Computed values

When a Hf atom (in C9H17HfN2O3; bonded to 2 N and 3 C, and to 2 O of the surface) of the adsorbed product of the step O-Hf(C5H5)(NMe2)2* + O3 → O-Hf(NMe2)2(C5H5O3)* (earlier: HfCp(NMe2)3 binds at O-H and loses NMe2 as HNMe2) on hydroxylated (-111) surface of monoclinic HfO2 with 2.3 terminal and 2.3 bridging OH groups per nm² (coverage 0.76 per nm²) is calculated with r2SCAN on r2SCAN+rVV10 geometries (remark: the product may have lower forms), the Bader charge of Hf (ground state) is 2.35 e, the Bader charge of Hf (with the core hole, counting its charge) is 2.32 e and the adsorbate's gain of Bader electrons with the core hole (which overstates the charge transfer) is 0.37.